Calculated properties

DFT (r2SCAN) run on BiHfSnO6 (P42nm) finished: maximum ρλ over the transport axes = 674 ×10⁻¹⁶ Ω m²
DFT (r2SCAN) run on CuAu6Al3 (P21/m) finished: maximum ρλ over the transport axes = 19.8 ×10⁻¹⁶ Ω m²
DFT (r2SCAN) run on ordered RuGe0.5Si0.5 (P4/mmm) finished: maximum ρλ over the transport axes = 15.0 ×10⁻¹⁶ Ω m²
DFT (r2SCAN) run on Y4AuGa3 (Pmm2) finished: maximum ρλ over the transport axes = 63.0 ×10⁻¹⁶ Ω m²
DFT (r2SCAN) run on Lu2Au (Pnma) finished: maximum ρλ over the transport axes = 46.6 ×10⁻¹⁶ Ω m²
DFT (r2SCAN) run on Hf2ZrNiPd3As4 (Pm) finished: maximum ρλ over the transport axes = 229 ×10⁻¹⁶ Ω m²
DFT (r2SCAN) run on Cu3Zn2Al (Cmmm) finished: maximum ρλ over the transport axes = 10.0 ×10⁻¹⁶ Ω m²
DFT (r2SCAN) run on LaTaNbRu2 (I-4m2) finished: maximum ρλ over the transport axes = 19.3 ×10⁻¹⁶ Ω m²
DFT (r2SCAN) run on Sc3SnO (P4/mbm) finished: maximum ρλ over the transport axes = 29.3 ×10⁻¹⁶ Ω m²
r²SCAN+rVV10 run on Nb3S4 (P-3m1) finished: maximum ρλ over the transport axes = 155 ×10⁻¹⁶ Ω m²
DFT (r2SCAN) run on Ti2Rh2Sn (P4/mbm) finished: maximum ρλ over the transport axes = 38.6 ×10⁻¹⁶ Ω m²
DFT (r2SCAN) run on Tb3Ru4Si12 (Cmce) finished: maximum ρλ over the transport axes = 53.3 ×10⁻¹⁶ Ω m²
DFT (r2SCAN) run on Ta5Ru6Ge (Immm) finished: maximum ρλ over the transport axes = 19.1 ×10⁻¹⁶ Ω m²
DFT (r2SCAN) run on CoNiB2 (Amm2) finished: maximum ρλ over the transport axes = 19.6 ×10⁻¹⁶ Ω m²
r²SCAN+U run on Ni3Cr2V(PO4)6 (R3) finished: maximum ρλ over the transport axes = 206 ×10⁻¹⁶ Ω m², charge-current spin polarization Pj = 100 %
DFT (r2SCAN) run on Pd3Te2 (R32) finished: maximum ρλ over the transport axes = 22.7 ×10⁻¹⁶ Ω m²
r²SCAN+rVV10 run on Y8Sb3AsTe4 (R-3m) finished: maximum ρλ over the transport axes = 25.6 ×10⁻¹⁶ Ω m²
DFT (r2SCAN) run on La2Ir (Pnma) finished: maximum ρλ over the transport axes = 32.7 ×10⁻¹⁶ Ω m²
DFT (r2SCAN) run on Ba2Au7Sb (P-4m2) finished: maximum ρλ over the transport axes = 64.3 ×10⁻¹⁶ Ω m²
DFT (r2SCAN) run on ScZr2Ni3Al3 (Amm2) finished: maximum ρλ over the transport axes = 36.9 ×10⁻¹⁶ Ω m²
DFT (r2SCAN) run on CoPd12Sn3 (P4/mmm) finished: maximum ρλ over the transport axes = 38.1 ×10⁻¹⁶ Ω m², charge-current spin polarization Pj = 19 %
DFT (r2SCAN) run on Sr3Cu3Si (C2/m) finished: maximum ρλ over the transport axes = 66.7 ×10⁻¹⁶ Ω m²
DFT (r2SCAN) run on La2AgSn (P21/m) finished: maximum ρλ over the transport axes = 58.4 ×10⁻¹⁶ Ω m², charge-current spin polarization Pj = 54 %
DFT (r2SCAN) run on YTi4Ru5 (P4/mmm) finished: maximum ρλ over the transport axes = 27.5 ×10⁻¹⁶ Ω m²
DFT (r2SCAN) run on PdGe2 (Cmce) finished: maximum ρλ over the transport axes = 34.6 ×10⁻¹⁶ Ω m²
DFT (r2SCAN) run on Y2TiIr4Si3 (P-4m2) finished: maximum ρλ over the transport axes = 44.8 ×10⁻¹⁶ Ω m²
r²SCAN+U run on CuRhO3 (Cmmm) finished: maximum ρλ over the transport axes = 50.6 ×10⁻¹⁶ Ω m², charge-current spin polarization Pj = 100 %
DFT (r2SCAN) run on La2FeSi2 (C2/m) finished: maximum ρλ over the transport axes = 80.5 ×10⁻¹⁶ Ω m²
DFT (r2SCAN) run on Sr2CuSn3 (Fmmm) finished: maximum ρλ over the transport axes = 136 ×10⁻¹⁶ Ω m²
r²SCAN+rVV10 run on GaSnBiTe (R3m) finished: maximum ρλ over the transport axes = 622 ×10⁻¹⁶ Ω m²
DFT (r2SCAN) run on Ti2V4Al3 (C2/m) finished: maximum ρλ over the transport axes = 62.3 ×10⁻¹⁶ Ω m²
DFT (r2SCAN) run on SrNi2Rh (Pmmn) finished: maximum ρλ over the transport axes = 168 ×10⁻¹⁶ Ω m²